Within DFT (PBEsol), the (0001) rhombohedral C₂Hf₃Hg₂N₂Zr₂ surface [R3̄m, #166] is found to have a surface energy per unit area of 1.00 J/m². Within r2SCAN meta-GGA, the (1 1 0) monoclinic Cu₂O₁₁Ta₄ surface [C2/c, #15] is found to have a surface energy per unit area of 1.19 J/m². Within r2SCAN meta-GGA, the (1 1 0) tetragonal GeTh surface [I4₁md, #109] is found to have a surface energy per unit area of 0.92 J/m². the (0 1 1̄) triclinic AlAs₆Ga₃In₂ surface [P1, #1] was studied in r²SCAN+rVV10, where its surface energy per unit area equals 0.94 J/m².